First-principles data

According to HSE06, Ga_i in GaInO4Zn (P2/m, #10) (cation-ordered structure, lowest-energy configuration for each charge state) (remark: the same atoms are lower as another defect; not checked against measurements) has a (+3/+1) charge transition level above the VBM of 2.80 eV, a linear pressure coefficient of ε(+3/+1) − E_VBM of 6 meV/GPa and a pressure derivative of the (+3/+1) level depth below the conduction-band minimum of 17 meV/GPa.